DFT results

calcium indium oxide (space group Pnma, #62); r2SCAN, of the electrons alone, at long wavelengths; linear birefringence: 0.043; optical index n: 2.042
Ba2Sn3O8 (space group P21/m); r2SCAN0, of the electrons alone, at long wavelengths; linear birefringence: 0.046; optical index n: 1.749
ZrSi₂O₆ (space group C2/c, #15); r2SCAN, of the electrons alone, at long wavelengths; linear birefringence: 0.058; optical index n: 1.729
trirutile Cr₂WO₆; HSE06, on the structure from r2SCAN+U+rVV10, of the electrons alone, at long wavelengths; linear birefringence: 0.135; optical index n: 2.371
SrSi₆N₈ (space group Imm2, #44); r2SCAN, of the electrons alone, at long wavelengths; linear birefringence: 0.054; optical index n: 2.072
perovskite LuGaO₃; r2SCANh, of the electrons alone, at long wavelengths; linear birefringence: 0.031; optical index n: 2.008
La₂ZnO₄ (space group Pnma, #62); r2SCANh, of the electrons alone, at long wavelengths; linear birefringence: 0.028; optical index n: 1.911
Tb₂HgO₄ (space group C2/m, #12); r2SCANh, of the electrons alone, at long wavelengths; linear birefringence: 0.135; optical index n: 2.052
Nd₂MgO₄ (space group Pnma, #62); r2SCAN, of the electrons alone, at long wavelengths; linear birefringence: 0.117; optical index n: 2.038
Mg₃CdS₄ (space group Pmn2₁, #31); r2SCAN, of the electrons alone, at long wavelengths; linear birefringence: 0.022; optical index n: 2.027
α-quartz beryllium difluoride; r2SCAN0, of the electrons alone, at long wavelengths; linear birefringence: 0.003; optical index n: 1.321 [experiment: BeF2 (amorphous): refractive index 1.275 (at 589 nm)]
CuGePS (space group Pca2₁, #29); r2SCANh, of the electrons alone, at long wavelengths; linear birefringence: 0.093; optical index n: 3.165